crystal & space group & method & result \\
\hline
Sc$_2$HfZr & R3m, #160 & r2SCAN & Sc 3d contribution to N(E$_F$) in states per eV per Sc atom 0.94; Hf 5d contribution to N(E$_F$) in states per eV per Hf atom 1.12; Zr 4d contribution to N(E$_F$) in states per eV per Zr atom 1.13 \\
VNiGa & P$\bar{6}$2m, #189 & r2SCAN & V 3d contribution to N(E$_F$) in states per eV per V atom 1.66; Ni 3d contribution to N(E$_F$) in states per eV per Ni atom 0.83; Ga 4s contribution to N(E$_F$) in states per eV per Ga atom 0.043; Ga 4p contribution to N(E$_F$) in states per eV per Ga atom 0.20 \\
Ti$_2$ReOs & Fm$\bar{3}$m, #225 & r2SCAN & Ti 3d contribution to N(E$_F$) in states per eV per Ti atom 0.31; Re 5d contribution to N(E$_F$) in states per eV per Re atom 0.93; Os 5d contribution to N(E$_F$) in states per eV per Os atom 0.72 \\
Ba12PtAu6 & R-3 & r2SCAN & Ba 5d contribution to N(E$_F$) in states per eV per Ba atom 0.90; Pt 5d contribution to N(E$_F$) in states per eV per Pt atom 0.042; Au 5d contribution to N(E$_F$) in states per eV per Au atom 0.025 \\
NbVMo & I4mm, #107 & r2SCAN & Nb 4d contribution to N(E$_F$) in states per eV per Nb atom 0.73; V 3d contribution to N(E$_F$) in states per eV per V atom 1.12; Mo 4d contribution to N(E$_F$) in states per eV per Mo atom 0.71 \\
Ca$_2$Pt$_4$Ga$_3$As & P$\bar{4}$m2, #115 & r2SCAN & Ca 3d contribution to N(E$_F$) in states per eV per Ca atom 0.28; Pt 5d contribution to N(E$_F$) in states per eV per Pt atom 0.17; Ga 4s contribution to N(E$_F$) in states per eV per Ga atom 0.051; Ga 4p contribution to N(E$_F$) in states per eV per Ga atom 0.35; As 4s contribution to N(E$_F$) in states per eV per As atom 0.020; As 4p contribution to N(E$_F$) in states per eV per As atom 0.20 \\
YPd$_5$Ag$_2$ & I4/mmm, #139 & r2SCAN & Y 4d contribution to N(E$_F$) in states per eV per Y atom 0.32; Pd 4d contribution to N(E$_F$) in states per eV per Pd atom 0.24; Ag 4d contribution to N(E$_F$) in states per eV per Ag atom 0.057 \\
YSc6Se8 & Fm-3m & r2SCAN & Y 4d contribution to N(E$_F$) in states per eV per Y atom 0.67; Sc 3d contribution to N(E$_F$) in states per eV per Sc atom 0.87; Se 4p contribution to N(E$_F$) in states per eV per Se atom 0.061 \\
Ni$_3$Pt & Pmmn, #59 & r2SCAN & Ni 3d contribution to N(E$_F$) in states per eV per Ni atom 1.29; Pt 5d contribution to N(E$_F$) in states per eV per Pt atom 0.49 \\
Sc3HfIn4 & Pmma & r2SCAN & Sc 3d contribution to N(E$_F$) in states per eV per Sc atom 0.80; Hf 5d contribution to N(E$_F$) in states per eV per Hf atom 0.77; In 5s contribution to N(E$_F$) in states per eV per In atom 0.019; In 5p contribution to N(E$_F$) in states per eV per In atom 0.17 \\
MoFeP$_2$ & P6$_3$/mmc, #194 & r2SCAN & Mo 4d contribution to N(E$_F$) in states per eV per Mo atom 0.36; Fe 3d contribution to N(E$_F$) in states per eV per Fe atom 0.71; P 3p contribution to N(E$_F$) in states per eV per P atom 0.080 \\
Ta$_2$Ni$_3$Pt$_4$ & C2/m, #12 & r2SCAN & Ta 5d contribution to N(E$_F$) in states per eV per Ta atom 0.58; Ni 3d contribution to N(E$_F$) in states per eV per Ni atom 0.71; Pt 5d contribution to N(E$_F$) in states per eV per Pt atom 0.32 \\
Ba$_2$RuAuN & P4/mmm, #123 & r2SCAN+rVV10 & Ba 5d contribution to N(E$_F$) in states per eV per Ba atom 0.43; Ru 4d contribution to N(E$_F$) in states per eV per Ru atom 0.59; Au 5d contribution to N(E$_F$) in states per eV per Au atom 0.024; N 2p contribution to N(E$_F$) in states per eV per N atom 0.21 \\
HfTiRh$_2$ & P4/mmm, #123 & r2SCAN & Hf 5d contribution to N(E$_F$) in states per eV per Hf atom 1.22; Ti 3d contribution to N(E$_F$) in states per eV per Ti atom 1.06; Rh 4d contribution to N(E$_F$) in states per eV per Rh atom 0.41 \\
Nb$_2$PdSe$_5$ & C2/m, #12 & r2SCAN & Pd 4d contribution to N(E$_F$) in states per eV per Pd atom 0.18; Nb 4d contribution to N(E$_F$) in states per eV per Nb atom 0.70; Se 4p contribution to N(E$_F$) in states per eV per Se atom 0.15 \\
Ni$_3$VS$_4$ & P$\bar{4}$3m, #215 & r2SCAN & Ni 3d contribution to N(E$_F$) in states per eV per Ni atom 0.55; V 3d contribution to N(E$_F$) in states per eV per V atom 0.23; S 3p contribution to N(E$_F$) in states per eV per S atom 0.11 \\
RhPtGaAl & P4mm, #99 & r2SCAN & Rh 4d contribution to N(E$_F$) in states per eV per Rh atom 0.65; Pt 5d contribution to N(E$_F$) in states per eV per Pt atom 0.22; Ga 4s contribution to N(E$_F$) in states per eV per Ga atom 0.057; Ga 4p contribution to N(E$_F$) in states per eV per Ga atom 0.23; Al 3p contribution to N(E$_F$) in states per eV per Al atom 0.20 \\
DyPdIn & P$\bar{6}$2m, #189 & r2SCAN & Dy 5d contribution to N(E$_F$) in states per eV per Dy atom 1.10; Pd 4d contribution to N(E$_F$) in states per eV per Pd atom 0.19; In 5s contribution to N(E$_F$) in states per eV per In atom 0.029; In 5p contribution to N(E$_F$) in states per eV per In atom 0.83 \\
Mg$_2$Rh$_5$AgB$_2$ & P4/mbm, #127 & r2SCAN & Rh 4d contribution to N(E$_F$) in states per eV per Rh atom 0.55; Ag 4d contribution to N(E$_F$) in states per eV per Ag atom 0.15; B 2p contribution to N(E$_F$) in states per eV per B atom 0.13 \\
Y$_2$ZrAu$_6$ & C2/m, #12 & r2SCAN & Y 4d contribution to N(E$_F$) in states per eV per Y atom 0.54; Zr 4d contribution to N(E$_F$) in states per eV per Zr atom 0.87; Au 5d contribution to N(E$_F$) in states per eV per Au atom 0.050 \\
BaPd$_2$BiSb & P2$_1$/m, #11 & r2SCAN+rVV10 & Ba 5d contribution to N(E$_F$) in states per eV per Ba atom 0.44; Pd 4d contribution to N(E$_F$) in states per eV per Pd atom 0.32; Bi 6s contribution to N(E$_F$) in states per eV per Bi atom 0.055; Bi 6p contribution to N(E$_F$) in states per eV per Bi atom 0.47; Sb 5s contribution to N(E$_F$) in states per eV per Sb atom 0.029; Sb 5p contribution to N(E$_F$) in states per eV per Sb atom 0.64 \\
Ba$_3$Ga$_4$Al$_2$ & C2/m, #12 & r2SCAN & Ba 5d contribution to N(E$_F$) in states per eV per Ba atom 0.56; Ga 4s contribution to N(E$_F$) in states per eV per Ga atom 0.019; Ga 4p contribution to N(E$_F$) in states per eV per Ga atom 0.41; Al 3p contribution to N(E$_F$) in states per eV per Al atom 0.33 \\
NiPdCuGa & I$\bar{4}$m2, #119 & r2SCAN & Ni 3d contribution to N(E$_F$) in states per eV per Ni atom 0.36; Pd 4d contribution to N(E$_F$) in states per eV per Pd atom 0.14; Cu 3d contribution to N(E$_F$) in states per eV per Cu atom 0.11; Ga 4s contribution to N(E$_F$) in states per eV per Ga atom 0.051; Ga 4p contribution to N(E$_F$) in states per eV per Ga atom 0.26 \\
ZrPd$_4$Zn$_2$In & P4/mmm, #123 & r2SCAN & Zr 4d contribution to N(E$_F$) in states per eV per Zr atom 0.99; Pd 4d contribution to N(E$_F$) in states per eV per Pd atom 0.20; Zn 3d contribution to N(E$_F$) in states per eV per Zn atom 0.007; In 5s contribution to N(E$_F$) in states per eV per In atom 0.082; In 5p contribution to N(E$_F$) in states per eV per In atom 0.38 \\
CaY2ScAs4 & P2/m & r2SCAN & Ca 3d contribution to N(E$_F$) in states per eV per Ca atom 0.21; Y 4d contribution to N(E$_F$) in states per eV per Y atom 0.16; Sc 3d contribution to N(E$_F$) in states per eV per Sc atom 0.17; As 4s contribution to N(E$_F$) in states per eV per As atom 0.003; As 4p contribution to N(E$_F$) in states per eV per As atom 0.50 \\
MnCu$_6$Ga$_2$ & C2/m, #12 & r2SCAN & Mn 3d contribution to N(E$_F$) in states per eV per Mn atom 0.34; Cu 3d contribution to N(E$_F$) in states per eV per Cu atom 0.082; Ga 4s contribution to N(E$_F$) in states per eV per Ga atom 0.057; Ga 4p contribution to N(E$_F$) in states per eV per Ga atom 0.40 \\
La$_2$Pd$_2$SbP & P$\bar{6}$m2, #187 & r2SCAN & La 5d contribution to N(E$_F$) in states per eV per La atom 0.55; La 4f contribution to N(E$_F$) in states per eV per La atom 0.041; Pd 4d contribution to N(E$_F$) in states per eV per Pd atom 0.063; Sb 5s contribution to N(E$_F$) in states per eV per Sb atom 0.002; Sb 5p contribution to N(E$_F$) in states per eV per Sb atom 0.082; P 3p contribution to N(E$_F$) in states per eV per P atom 0.095 \\
Mg3AgGa4 & Immm & r2SCAN & Ag 4d contribution to N(E$_F$) in states per eV per Ag atom 0.051; Ga 4s contribution to N(E$_F$) in states per eV per Ga atom 0.081; Ga 4p contribution to N(E$_F$) in states per eV per Ga atom 0.38 \\
PtCrO$_4$ & I4$_1$md, #109 & r2SCAN & Pt 5d contribution to N(E$_F$) in states per eV per Pt atom 0.27; Cr 3d contribution to N(E$_F$) in states per eV per Cr atom 0.61; O 2p contribution to N(E$_F$) in states per eV per O atom 0.23 \\
MgRh6Ge3P & P-6m2 & r2SCAN & Rh 4d contribution to N(E$_F$) in states per eV per Rh atom 0.50; Ge 4s contribution to N(E$_F$) in states per eV per Ge atom 0.038; Ge 4p contribution to N(E$_F$) in states per eV per Ge atom 0.18; P 3p contribution to N(E$_F$) in states per eV per P atom 0.14 \\
MgHf$_2$MnIr$_2$Al$_2$ & P$\bar{4}$m2, #115 & r2SCAN & Hf 5d contribution to N(E$_F$) in states per eV per Hf atom 0.19; Mn 3d contribution to N(E$_F$) in states per eV per Mn atom 0.54; Ir 5d contribution to N(E$_F$) in states per eV per Ir atom 0.077; Al 3p contribution to N(E$_F$) in states per eV per Al atom 0.066 \\
Sc3TiP4 & Cmmm & r2SCAN & Sc 3d contribution to N(E$_F$) in states per eV per Sc atom 0.24; Ti 3d contribution to N(E$_F$) in states per eV per Ti atom 0.94; P 3p contribution to N(E$_F$) in states per eV per P atom 0.087 \\